{"compound": "Sc2FeS4", "space_group": "I41/amd", "system": "Co substituting for Fe, 1 in 4", "method": "HISS", "net spin magnetisation per cell [μB]": 15, "maximum spin magnetic moment on a single atom [μB]": 3.515}